DFT results

HfO2 [Pca21, No. 29], Mg-for-Hf substitution neighboring a Ti-for-Hf substitution by HSE06 (remark: Mg_Hf–Ti_Hf(-4) may not be converged) → total spin moment for q = -4 2 μB